Calculated properties

* CF₃CO/Rh(100) adsorption system: RPBE//rev-vdW-DF2 (remark: the same calculation in rev-vdW-DF2 missed its lab check) ΔEf [H₂O(g)/CH₄(g)/HF(g)/H₂(g) reference] 4.66 eV
* H interstitial near the Ge(001) interface with Al₂O₃, 1.8 Å into the amorphous Al2O3 from interface 1, the upper (001) face of Ge against Al2O3, bonded to 1 O at charge +1, bonded to 1 O at charge -1, Fermi level at the VBM of Ge, against H2 molecules: HISS (remark: one site in one model; the H stays a proton, with its electrons on the stack's own atoms; not checked against measurements) E^f (q = -1) 0.42 eV